Calculated properties

## CrTi2S6 [C2/m], at 600 K
r2SCAN+rVV10 results
remark: metallic, and in good metals electrons carry most of the heat; the lattice part leaves out scattering by electrons, so may be too high
lattice thermal conductivity: 4.7 W m-1 K-1
lattice thermal conductivity without isotope scattering: 4.7 W m-1 K-1
κ_lat (grain size 100 nm): 3.5 W m-1 K-1
lattice thermal diffusivity (D_lat): 2.2 mm²/s
C_V: 2.10 MJ/(m³ K)
heat-capacity-weighted anharmonic phonon linewidth as a percentage of frequency: 3.9

## MgMnF6 [R-3], at 300 K
r2SCAN+U results
phononic part of the thermal conductivity for heat flow along the crystallographic a axis: 7.6 W m-1 K-1
κ_ph ∥ b: 7.6 W m-1 K-1
κ_L,c: 10 W m-1 K-1

## LiMg2ReN4 [Pmn21], at 600 K
r²SCAN results
phononic part of the thermal conductivity for heat flow along the crystallographic a axis: 6.3 W m-1 K-1
κ_ph ∥ b: 6.9 W m-1 K-1
κ_L,c: 8.3 W m-1 K-1

## TlErP2Se6 [P21], at 600 K
r2SCAN+rVV10 results
phononic part of the thermal conductivity for heat flow along the crystallographic a axis: 0.48 W m-1 K-1
κ_ph ∥ b: 0.47 W m-1 K-1
κ_L,c: 0.29 W m-1 K-1

## Mg2Ga2SeS4 [P-3m1], at 300 K
r2SCAN+rVV10 results
phononic part of the thermal conductivity for heat flow along the crystallographic a axis: 13 W m-1 K-1
κ_ph ∥ b: 13 W m-1 K-1
κ_L,c: 1.4 W m-1 K-1

## LiSmO2 [P21/c], at 300 K
r²SCAN results
phononic part of the thermal conductivity for heat flow along the crystallographic a axis: 3.0 W m-1 K-1
κ_ph ∥ b: 2.4 W m-1 K-1
κ_L,c: 2.4 W m-1 K-1

## BaZnTiSe4 [P4/nbm], at 600 K
r2SCAN+rVV10 results
lattice thermal conductivity: 0.94 W m-1 K-1
lattice thermal conductivity without isotope scattering: 0.95 W m-1 K-1
κ_lat (grain size 100 nm): 0.80 W m-1 K-1
lattice thermal diffusivity (D_lat): 0.67 mm²/s
C_V: 1.40 MJ/(m³ K)
heat-capacity-weighted anharmonic phonon linewidth as a percentage of frequency: 4.9

## Y2O2Te [Fddd], at 300 K
r²SCAN results
lattice thermal conductivity: 4.9 W m-1 K-1
lattice thermal conductivity without isotope scattering: 5.0 W m-1 K-1
κ_lat (grain size 100 nm): 3.7 W m-1 K-1
lattice thermal diffusivity (D_lat): 2.6 mm²/s
C_V: 1.91 MJ/(m³ K)
heat-capacity-weighted anharmonic phonon linewidth as a percentage of frequency: 1.7

## Y2MgMnO6 [P21/c], at 600 K
r2SCAN+U results
phononic part of the thermal conductivity for heat flow along the crystallographic a axis: 3.6 W m-1 K-1
κ_ph ∥ b: 3.5 W m-1 K-1
κ_L,c: 3.6 W m-1 K-1

## Cs3TaSe4 [Pnma], at 300 K
r2SCAN+rVV10 results
lattice thermal conductivity: 0.23 W m-1 K-1
lattice thermal conductivity without isotope scattering: 0.23 W m-1 K-1
κ_lat (grain size 100 nm): 0.22 W m-1 K-1
lattice thermal diffusivity (D_lat): 0.22 mm²/s
C_V: 1.03 MJ/(m³ K)
heat-capacity-weighted anharmonic phonon linewidth as a percentage of frequency: 6.6

## Sm2ReO5 [P4/n], at 600 K
r²SCAN results
phononic part of the thermal conductivity for heat flow along the crystallographic a axis: 2.2 W m-1 K-1
κ_ph ∥ b: 2.2 W m-1 K-1
κ_L,c: 2.4 W m-1 K-1

## Ba2GeP2 [P21/c], at 600 K
r2SCAN+rVV10 results
phononic part of the thermal conductivity for heat flow along the crystallographic a axis: 1.1 W m-1 K-1
κ_ph ∥ b: 1.2 W m-1 K-1
κ_L,c: 1.2 W m-1 K-1

## LuGaO3 [P63cm], at 300 K
r²SCAN results
phononic part of the thermal conductivity for heat flow along the crystallographic a axis: 14 W m-1 K-1
κ_ph ∥ b: 14 W m-1 K-1
κ_L,c: 17 W m-1 K-1

## Cs3V2Br9 [P63/mmc], at 300 K
r2SCAN+U+rVV10 results
phononic part of the thermal conductivity for heat flow along the crystallographic a axis: 0.42 W m-1 K-1
κ_ph ∥ b: 0.42 W m-1 K-1
κ_L,c: 0.43 W m-1 K-1

## MnTi2O5 [C2/c], at 300 K
r2SCAN+U results
phononic part of the thermal conductivity for heat flow along the crystallographic a axis: 5.8 W m-1 K-1
κ_ph ∥ b: 5.1 W m-1 K-1
κ_L,c: 6.1 W m-1 K-1

## Ba2PtSe [R-3m], at 300 K
r2SCAN+rVV10 results
phononic part of the thermal conductivity for heat flow along the crystallographic a axis: 3.0 W m-1 K-1
κ_ph ∥ b: 3.0 W m-1 K-1
κ_L,c: 2.8 W m-1 K-1

## GaSiPS [P3m1], at 300 K
r2SCAN+rVV10 results
phononic part of the thermal conductivity for heat flow along the crystallographic a axis: 60 W m-1 K-1
κ_ph ∥ b: 60 W m-1 K-1
κ_L,c: 2.9 W m-1 K-1

## Ba2SrFe2O6 [I4/mmm], at 300 K
r2SCAN+U results
lattice thermal conductivity: 5.5 W m-1 K-1
lattice thermal conductivity without isotope scattering: 5.5 W m-1 K-1
κ_lat (grain size 100 nm): 3.7 W m-1 K-1
lattice thermal diffusivity (D_lat): 2.3 mm²/s
C_V: 2.36 MJ/(m³ K)
heat-capacity-weighted anharmonic phonon linewidth as a percentage of frequency: 2.6

## LaMgB3O7 [Cmme], at 300 K
r²SCAN results
lattice thermal conductivity: 9.9 W m-1 K-1
lattice thermal conductivity without isotope scattering: 10 W m-1 K-1
κ_lat (grain size 100 nm): 6.9 W m-1 K-1
lattice thermal diffusivity (D_lat): 3.8 mm²/s
C_V: 2.59 MJ/(m³ K)
heat-capacity-weighted anharmonic phonon linewidth as a percentage of frequency: 1.1

## Li8TaNb7O24 [R3], at 600 K
r²SCAN results
lattice thermal conductivity: 2.3 W m-1 K-1
lattice thermal conductivity without isotope scattering: 2.3 W m-1 K-1
κ_lat (grain size 100 nm): 2.1 W m-1 K-1
lattice thermal diffusivity (D_lat): 0.63 mm²/s
C_V: 3.61 MJ/(m³ K)
heat-capacity-weighted anharmonic phonon linewidth as a percentage of frequency: 7.8

## BaCaS2 [R-3m], at 600 K
r2SCAN+rVV10 results
phononic part of the thermal conductivity for heat flow along the crystallographic a axis: 2.5 W m-1 K-1
κ_ph ∥ b: 2.5 W m-1 K-1
κ_L,c: 2.2 W m-1 K-1

## Sr3Bi2Te2S4 [R-3m], at 300 K
r2SCAN+rVV10 results
lattice thermal conductivity: 2.3 W m-1 K-1
lattice thermal conductivity without isotope scattering: 2.4 W m-1 K-1
κ_lat (grain size 100 nm): 1.7 W m-1 K-1
lattice thermal diffusivity (D_lat): 1.7 mm²/s
C_V: 1.35 MJ/(m³ K)
heat-capacity-weighted anharmonic phonon linewidth as a percentage of frequency: 1.7

## ilmenite CdTiO3 [R-3], at 300 K
r²SCAN results
lattice thermal conductivity: 6.1 W m-1 K-1
lattice thermal conductivity without isotope scattering: 6.2 W m-1 K-1
κ_lat (grain size 100 nm): 3.8 W m-1 K-1
lattice thermal diffusivity (D_lat): 2.2 mm²/s
C_V: 2.74 MJ/(m³ K)
heat-capacity-weighted anharmonic phonon linewidth as a percentage of frequency: 2.9

## SrPtWO6 [P312], at 600 K
r²SCAN results
lattice thermal conductivity: 2.4 W m-1 K-1
lattice thermal conductivity without isotope scattering: 2.4 W m-1 K-1
κ_lat (grain size 100 nm): 2.0 W m-1 K-1
lattice thermal diffusivity (D_lat): 0.90 mm²/s
C_V: 2.70 MJ/(m³ K)
heat-capacity-weighted anharmonic phonon linewidth as a percentage of frequency: 3.4

## Ba2GaSbS5 [Pnma], at 300 K
r2SCAN+rVV10 results
lattice thermal conductivity: 1.5 W m-1 K-1
lattice thermal conductivity without isotope scattering: 1.5 W m-1 K-1
κ_lat (grain size 100 nm): 1.0 W m-1 K-1
lattice thermal diffusivity (D_lat): 1.0 mm²/s
C_V: 1.44 MJ/(m³ K)
heat-capacity-weighted anharmonic phonon linewidth as a percentage of frequency: 2.8

## SrZn2P2 [P-3m1], at 300 K
r²SCAN results
lattice thermal conductivity: 7.9 W m-1 K-1
lattice thermal conductivity without isotope scattering: 8.3 W m-1 K-1
κ_lat (grain size 100 nm): 4.9 W m-1 K-1
lattice thermal diffusivity (D_lat): 4.2 mm²/s
C_V: 1.88 MJ/(m³ K)
heat-capacity-weighted anharmonic phonon linewidth as a percentage of frequency: 2.1

## Mg2ZnWN4 [I-42m], at 600 K
r²SCAN results
lattice thermal conductivity: 17 W m-1 K-1
lattice thermal conductivity without isotope scattering: 17 W m-1 K-1
κ_lat (grain size 100 nm): 9.3 W m-1 K-1
lattice thermal diffusivity (D_lat): 5.8 mm²/s
C_V: 2.98 MJ/(m³ K)
heat-capacity-weighted anharmonic phonon linewidth as a percentage of frequency: 2.5

## chalcopyrite LiInTe2 [I-42d], at 300 K
r2SCAN+rVV10 results
lattice thermal conductivity: 4.5 W m-1 K-1
lattice thermal conductivity without isotope scattering: 4.5 W m-1 K-1
κ_lat (grain size 100 nm): 2.2 W m-1 K-1
lattice thermal diffusivity (D_lat): 3.7 mm²/s
C_V: 1.19 MJ/(m³ K)
heat-capacity-weighted anharmonic phonon linewidth as a percentage of frequency: 1.3

## Ti2Cu [I4/mmm], at 600 K
r²SCAN results
remark: metallic, and in good metals electrons carry most of the heat; by r2SCAN, their part is 28 W/(m K) at 300 K; the lattice part leaves out scattering by electrons, so may be too high
lattice thermal conductivity: 3.7 W m-1 K-1
lattice thermal conductivity without isotope scattering: 3.8 W m-1 K-1
κ_lat (grain size 100 nm): 3.2 W m-1 K-1
lattice thermal diffusivity (D_lat): 1.4 mm²/s
C_V: 2.67 MJ/(m³ K)
heat-capacity-weighted anharmonic phonon linewidth as a percentage of frequency: 5.2

## InCr2VO6 [R3], at 300 K
r2SCAN+U results
phononic part of the thermal conductivity for heat flow along the crystallographic a axis: 12 W m-1 K-1
κ_ph ∥ b: 12 W m-1 K-1
κ_L,c: 12 W m-1 K-1

## AgBiW2O8 [I-4], at 300 K
r²SCAN results
phononic part of the thermal conductivity for heat flow along the crystallographic a axis: 1.1 W m-1 K-1
κ_ph ∥ b: 1.1 W m-1 K-1
κ_L,c: 1.0 W m-1 K-1

## Gd3ZnAlS7 [P63], at 600 K
r²SCAN results
lattice thermal conductivity: 0.84 W m-1 K-1
lattice thermal conductivity without isotope scattering: 0.85 W m-1 K-1
κ_lat (grain size 100 nm): 0.75 W m-1 K-1
lattice thermal diffusivity (D_lat): 0.45 mm²/s
C_V: 1.88 MJ/(m³ K)
heat-capacity-weighted anharmonic phonon linewidth as a percentage of frequency: 4.5